Calculated properties

Task: estimate the HSE06 hybrid DFT result for hexagonal Hf2ZnN [P63/mmc, #194] (under 6 GPa pressure) (remark: without LO-TO splitting).
Answer: ω_max(Γ) 582 cm⁻¹

Task: estimate the r2SCAN meta-GGA result for GaAlNAs [P3m1].
Answer: mean atomic volume 16 Å3/atom

Q: What does r2SCAN meta-GGA give for cubic ZnCdGa4O8 [F-43m, #216]?
A: The mean atomic volume is 11 Å3/atom.

Q: What does r²SCAN+D3(BJ) give for Ta2NbSnS8 [Pmm2]?
A: The density ρ is 5.611 g cm⁻³, the average nearest-neighbor distance is 2.477 Å, the lattice constant a is 3.395 Å, the b is 12.21 Å, the c-axis lattice parameter is 5.925 Å and the Sn-site bond length averaged over the 6 nearest neighbours is 2.593 Å.

Q: What does HISS give for HfZr2S2Se2Te2 [Cm]?
A: The calculated band gap E_g is 0.0 eV.

Q: What does r2SCAN meta-GGA give for monoclinic Sr2Lu2Cu2Se3S3 [Cm, #8] (-1.5% axial strain in the [010] direction)?
A: The longest Lu–neighbour distance in the first coordination sphere is 3.322 Å and the ⟨ε_⊥⟩ is 0.358 %.

Q: What does PET-OMat-S (machine-learned potential) give for rhombohedral RbBiTe2 [R-3m, #166]?
A: The C44 is 16.31 GPa, the Poisson's ratio from the Hill-averaged bulk and shear moduli is 0.253, the polycrystalline longitudinal sound velocity is 2.753 km/s, the v_t (polycrystal) is 1.584 km/s and the Debye temperature (elastic) is 153.2 K.

Q: What does HSE06 hybrid DFT give for orthorhombic GaO (gallium(II) oxide) [Imm2, #44]?
A: The calculated direct band gap is 2.831 eV.

Q: What does HSE06 hybrid DFT give for monoclinic Ti2TaW5 [C2/m, #12] (remark: without LO-TO splitting)?
A: The ω_max(Γ) is 299 cm⁻¹.

Q: What does HSE06 hybrid DFT give for rhombohedral CsNaLiSb [R3m, #160]?
A: The calculated direct band gap is 0.754 eV.

Task: estimate the r2SCAN meta-GGA result for hexagonal Na2AgAuTe2 [P-6m2, #187].
Answer: calculated band gap E_g 0.0 eV

Task: estimate the mBEEF result for tetragonal Ba2HfSe4 [I4/mmm, #139].
Answer: mean atomic volume 31 Å3/atom

Task: estimate the r2SCAN meta-GGA result for rhombohedral CsClF6 [R-3m, #166] (remark: doubtful).
Answer: hole effective mass (harmonic mean over directions) 6.729 m_e

Q: What does PET-MAD-S 1.6 (machine-learned potential) give for orthorhombic CaAgZnAl2 [Imm2, #44] (remark: without LO-TO splitting)?
A: The ω_max(Γ) is 323 cm⁻¹.

Task: estimate the r2SCAN meta-GGA result for cubic Cs3SO4F [P-43m, #215].
Answer: ΔE_f -2.2 eV atom⁻¹

Q: What does SevenNet-0 (machine-learned potential) give for tetragonal K2MgBr2I2 [I4/mmm, #139]?
A: The ΔE_f is -1.6 eV atom⁻¹.

Task: estimate the HISS result for rhombohedral Ca2AgPt3 [R-3m, #166] (remark: without LO-TO splitting).
Answer: ω_max(Γ) 232 cm⁻¹

Task: estimate the GFN1-xTB (tight binding) result for orthorhombic B5N3PAs [Imm2, #44] (under 2 GPa pressure).
Answer: mean atomic volume 8 Å3/atom

Task: estimate the r2SCAN meta-GGA result for orthorhombic TaMoB2 [Amm2, #38].
Answer: lattice constant a 3.117 Å, b 3.227 Å, c-axis lattice parameter 8.553 Å, density ρ 11.53 g cm⁻³ and average nearest-neighbor distance 2.112 Å

Q: What does DFT (PBEsol) give for tetragonal Y2CuZn [P4/mmm, #123]?
A: The C13 is 53.67 GPa, the C33 is 104.8 GPa, the C44 is 41.13 GPa, the Poisson's ratio from the Hill-averaged bulk and shear moduli is 0.288, the polycrystalline longitudinal sound velocity is 4.428 km/s and the v_t (polycrystal) is 2.418 km/s.

Q: What does rVV10 give for monoclinic SO3 (sulfur(VI) oxide) [P21/c, #14] (under +4.5% shear between [001] and [010])?
A: The lowest optical-branch frequency at the BZ center (negative for an imaginary mode) is 44.97 cm⁻¹.

Q: What does DFT (PBEsol) give for orthorhombic La4Cu3Ge [Pmm2, #25] (+2.4% isotropic strain within the (001) plane)?
A: The calculated band gap E_g is 0.0 eV.

Q: What does PET-OMat-S (machine-learned potential) give for orthorhombic ZrNbV2N4 [Pmm2, #25]?
A: The mean atomic volume is 10 Å3/atom.

Q: What does AM05 give for orthorhombic TaNi2 [Cmmm, #65] (constrained to the TaRh2 lattice)?
A: The density of states within about 0.2 eV of the Fermi energy is 1.398 states/eV per atom.